Calculations on the 121Sb Mössbauer spectrum of BaAuSb (P-6m2) with r2SCAN+rVV10 yield a Sb isomer shift δ (vs. InSb) of 1.07 mm/s, a Sb quadrupole interaction eQV_zz of 10.45 mm/s, an electric field gradient (EFG) Vzz at antimony nuclei of -23.8 ×10²¹ V/m² and a (Vxx − Vyy)/Vzz at the Sb site of 0.00.

With r2SCAN meta-GGA, we obtain for antimony-121 Mössbauer spectra of La2FeSbO7 (Imma) a Sb isomer shift δ (vs. InSb) of 7.61 mm/s, a Sb quadrupole interaction eQV_zz of -5.47 mm/s, an electric field gradient (EFG) Vzz at antimony nuclei of 12.5 ×10²¹ V/m² and a (Vxx − Vyy)/Vzz at the Sb site of 0.26.

With r2SCAN+rVV10, we obtain for the 121Sb Mössbauer spectrum of SnSb2Te4 (Cmcm) a Sb isomer shift δ (vs. InSb) of -6.06 mm/s, a Sb quadrupole interaction eQV_zz of -1.08 mm/s, an electric field gradient (EFG) Vzz at antimony nuclei of 2.45 ×10²¹ V/m² and a (Vxx − Vyy)/Vzz at the Sb site of 0.66.

Calculations on the 121Sb Mössbauer spectrum of Pd6BiSb2 (P-62m) with r2SCAN meta-GGA yield a Sb isomer shift δ (vs. InSb) of 0.35 mm/s, a Sb quadrupole interaction eQV_zz of -8.31 mm/s, an electric field gradient (EFG) Vzz at antimony nuclei of 18.9 ×10²¹ V/m² and a (Vxx − Vyy)/Vzz at the Sb site of 0.00.

Calculations on antimony-121 Mössbauer spectra of BaPdSb (P-6m2) with r2SCAN+rVV10 yield a Sb isomer shift δ (vs. InSb) of 1.25 mm/s, a Sb quadrupole interaction eQV_zz of 6.65 mm/s, an electric field gradient (EFG) Vzz at antimony nuclei of -15.2 ×10²¹ V/m² and a (Vxx − Vyy)/Vzz at the Sb site of 0.00.

Calculations on antimony-121 Mössbauer spectra of Zr10In3Sb3 (P-62m) with r2SCAN meta-GGA yield a Sb isomer shift δ (vs. InSb) of 2.11 mm/s, a Sb quadrupole interaction eQV_zz of 4.23 mm/s, an electric field gradient (EFG) Vzz at antimony nuclei of -9.65 ×10²¹ V/m² and a (Vxx − Vyy)/Vzz at the Sb site of 0.93.

Calculations on the 121Sb Mössbauer spectrum of Nd3Au3Sb4 (I-43d) with r2SCAN+rVV10 yield a Sb isomer shift δ (vs. InSb) of 0.46 mm/s, a Sb quadrupole interaction eQV_zz of 10.09 mm/s, an electric field gradient (EFG) Vzz at antimony nuclei of -23.0 ×10²¹ V/m² and a (Vxx − Vyy)/Vzz at the Sb site of 0.00.

Calculations on the 121Sb Mössbauer spectrum of Li2ScSbO (P4/mmm) with r2SCAN meta-GGA yield a Sb isomer shift δ (vs. InSb) of 1.77 mm/s, a Sb quadrupole interaction eQV_zz of 3.44 mm/s, an electric field gradient (EFG) Vzz at antimony nuclei of -7.84 ×10²¹ V/m² and a (Vxx − Vyy)/Vzz at the Sb site of 0.00.

With r2SCAN+rVV10, we obtain for the 121Sb Mössbauer spectrum of Tm6FeSb2 (P-62m) a Sb isomer shift δ (vs. InSb) of 1.85 mm/s, a Sb quadrupole interaction eQV_zz of 0.81 mm/s, an electric field gradient (EFG) Vzz at antimony nuclei of -1.85 ×10²¹ V/m² and a (Vxx − Vyy)/Vzz at the Sb site of 0.00.

Calculations on antimony-121 Mössbauer spectra of YCrSbO6 (P-31c) with r2SCAN meta-GGA yield a Sb isomer shift δ (vs. InSb) of 7.86 mm/s, a Sb quadrupole interaction eQV_zz of -1.86 mm/s, an electric field gradient (EFG) Vzz at antimony nuclei of 4.25 ×10²¹ V/m² and a (Vxx − Vyy)/Vzz at the Sb site of 0.00.

With r2SCAN meta-GGA, we obtain for antimony-121 Mössbauer spectra of BiGa2SbO8 (Cmmm) a Sb isomer shift δ (vs. InSb) of 8.23 mm/s, a Sb quadrupole interaction eQV_zz of 3.05 mm/s, an electric field gradient (EFG) Vzz at antimony nuclei of -6.95 ×10²¹ V/m² and a (Vxx − Vyy)/Vzz at the Sb site of 0.92.

Calculations on antimony-121 Mössbauer spectra of Mg2SbSe (R-3m) with r2SCAN meta-GGA yield a Sb isomer shift δ (vs. InSb) of -0.50 mm/s, a Sb quadrupole interaction eQV_zz of 11.29 mm/s, an electric field gradient (EFG) Vzz at antimony nuclei of -25.8 ×10²¹ V/m² and a (Vxx − Vyy)/Vzz at the Sb site of 0.00.